r2SCAN meta-GGA predicts that Bi₂Ge₂Te₅ (space group #164) has a bulk modulus B of 19 GPa.

r2SCAN meta-GGA predicts that the ordered ZnGa₁.₂₅Al₀.₇₅O₄(001) surface (space group #51) has a surface energy per unit area of 1.41 J m-2.

DFT (PBEsol) gives Mg₃Zr₉C₂N₁₀ (space group #164) a volume of 11.7 Å3/atom.

r2SCAN meta-GGA predicts that ordered Hf₀.₇₅Ti₀.₂₅ (space group #187) has a total magnetic moment per atom of 0.00 μB per atom.